Crystal & Space group & Case & Functional & Remark & Result \\
\hline
β-gallium(III) oxide & - & N-C pair (N$_{O}$–C$_{O}$), charge +1, at a 3-fold site of O, C1 symmetry, atom: the defect's N, with 1 C and 2 Ga as neighbours & DFT-r2SCAN & - & on-site force constant (stiffest axis, with all other atoms held) 54.4 eV/Å²; on-site force constant (middle axis, with all other atoms held) 23.3 eV/Å²; on-site force constant (softest axis, with all other atoms held) 8.76 eV/Å² \\
Au at the Σ17 (530)[001] symmetric tilt grain boundary in bcc Mo & - & substituting on the most compressed Mo site, one solute atom per 0.87 nm² & DFT-r2SCAN & this method missed its lab check & segregation energy from a substitutional site in bulk Mo (negative if bound) -0.74 eV \\
near-interface Si dangling bond backed by three Si, HfO$_2$ on Si(001) & - & 0.7 Å into the Si from interface 2, the lower (001) face of Si against HfO2, total charge 0, reaction: Si-H + HCl → Si-Cl + H2 & RPBE & one path at one site in one model; not checked against measurements & reaction energy from separated reactants to separated products -0.34 eV \\
(110) face of bare copper & - & ordered monolayer of the carboxylic acid C5H10O2 (R-COOH → RCOO* + ½ H2, R = butyl), 4.46 × 10¹⁴ molecules/cm², 2 per cell & BEEF-vdW on rev-vdW-DF2 geometries & not checked against measurements; a thicker slab binds a little more weakly & reaction energy per molecule (from the uncoated surface and the gas, negative if favourable) -1.20 eV \\
hydroxylated α-Al$_2$O$_3$(0001) (15.3 bridging OH/nm²) & - & band of the C-C stretch of CH bonded to two C (mixed with the bend of CH bonded to two C; the highest in wavenumber of 3 such; 2 modes per cell) at the reacting site after the step O-H* + SiPh(OMe)3 → O-SiPh(OMe)2* + MeOH, slab model with a cell area of 1.4 nm² & rev-vdW-DF2 & not checked against measurements; the product may have lower forms & infrared intensity (per cell, field normal to the surface) 0.2 km/mol \\
InSb (F-43m) with Ge on 3.12% of the In sites (4.5×10²⁰ cm⁻³) & - & periodic array of neutral dopants, at the undoped r2SCAN+rVV10 lattice, no spin-orbit coupling & DFT-r2SCAN & the same calculation in HSE06 missed its lab check; the doped cell's gap is inverted & calculated change in the band gap on doping (between the host-like band edges) -0.196 eV \\
GaAs(110), clean surface & - & band of the antisymmetric C-H stretch of CH3 bonded to N (the higher in wavenumber of 2 such; 2 modes per cell) at the reacting site after the step SiMe3(NMe2) → SiMe3* + NMe2*, slab model with a cell area of 1.4 nm² & rev-vdW-DF2 & not checked against measurements; the product may have lower forms & infrared intensity (per cell, field normal to the surface) 4.9 km/mol \\
a-Si$_2$N$_2$O (1.7 NH$_2$ nm⁻², 3.4 OH nm⁻², 3.4 NH nm⁻²) & - & etch step (*N)(*O)2SiF + H2O(g) → (*N)(*O)SiF(OH) + *OH (H2O breaking the Si-O back bond), initial Si coordination: F 1.59, O 1.62, O 1.62, N 1.70 Å, 1.62 Å bond broken, cell area 1.18 nm² & HSE06-D3(BJ)//r²SCAN+rVV10 & r2SCAN+rVV10 missed its lab check on barriers; its edge-sharing tetrahedra may be unusually reactive; one patch of a glass that a learned potential made; one site of one small amorphous model; the surface is metastable, as it has a lower form & activation barrier (from the adsorbed state) 1.65 eV; transition-state energy (relative to the separated reactants) 0.83 eV; reverse barrier 0.96 eV \\
bare Ru(0001) & - & W atom (in C5O5W; bonded to 5 C, and to 3 Ru of the surface) of the adsorbed product of the step W(CO)6 → W(CO)5* + CO*, coverage 0.99 per nm² & PBEsol ΔSCF on r²SCAN+rVV10 geometries & its lab check passed, but had no case like this; its calibration, in a metal, may not carry over; the product may have lower forms; less sure for a transition metal in a compound & core-level W 4f7/2 binding energy (from the Fermi level, calibrated to one measured line) 31.12 eV \\
magnesium aluminum oxide spinel & Fd-3m & Sn dopant on a Mg site (Sn$_{Mg}$) & r²SCAN with HSE06 band edges & the host's gap may be too narrow & transition level above valence band (+2/+1) 4.05 eV; transition level below conduction band (+2/+1) 3.13 eV; transition level above valence band (+1/0) 4.61 eV; transition level below conduction band (+1/0) 2.57 eV \\
single Pt adatom on monolayer MoTe$_2$ & - & - & r²SCAN+rVV10 & this method missed its lab check on barriers & hopping diffusion barrier in the easiest direction 0.734 eV \\
Y at the coincidence interface of Cu(111) with N-terminated TiN(111) & - & one solute atom per 0.66 nm², matched at 4:3 surface cells, rotated by 30°, TiN strained by -2.4% and -2.4% & RPBE & not checked against measurements; an idealized interface, with no sites tried inside the TiN; may depend strongly on the coverage; the two sides sheared, so it depends on the coverage & segregation energy from a substitutional site in bulk Cu (negative if bound) (most stable site) -2.48 eV \\